Computed values

Formula	Symmetry	Method	Result
Y2ZnGe	P21/m	r2SCAN	electron occupation of the 4d subshell per yttrium atom 2.1; barycentre of the filled part of the Y 4d band referenced to the Fermi energy -1.60 eV; electron occupation of the 3d subshell per zinc atom 9.9; barycentre of the filled part of the Zn 3d band referenced to the Fermi energy -7.12 eV; electron occupation of the 4s subshell per germanium atom 1.4; barycentre of the filled part of the Ge 4s band referenced to the Fermi energy -8.51 eV
Eu2PdH4	Pnma	r2SCAN	electron occupation of the 1s subshell per hydrogen atom 1.1; centre of gravity of the occupied H 1s states with respect to the top of the valence band -5.22 eV